{"formula": "a shorted capacitor of wurtzite Al0.67Sc0.33N (0001) between Mo(110) electrodes", "case": "8 cation planes thick, ordered alloy with zigzag chains of the rarer cation, bcc Mo strained to fit the film, abrupt single-domain model, with Al in place of all the outermost cations at its top interface, polarized away from the top interface, planes counted from the interface that the polarization points away from", "xc": "r2SCAN+rVV10", "remark": "not checked against measurements", "out-of-plane polar offset Δz(cation–anion) at cation plane 7 [Å]": 0.52, "out-of-plane polar offset Δz(cation–anion) at cation plane 8 [Å]": 0.55}
{"formula": "wurtzite Al0.86B0.14N(0001) capacitor with short-circuited Al(111) electrodes", "case": "8 cation planes thick, ordered alloy with zigzag chains of the rarer cation, fcc Al strained to fit the film, abrupt single-domain model, planes counted from the interface that the polarization points away from", "xc": "r2SCAN+rVV10", "remark": "not checked against measurements; the electrode is strained by up to 5.2%; an electrode reconstructed", "out-of-plane polar offset Δz(cation–anion) at cation plane 7 [Å]": 0.56, "out-of-plane polar offset Δz(cation–anion) at cation plane 8 [Å]": 0.59}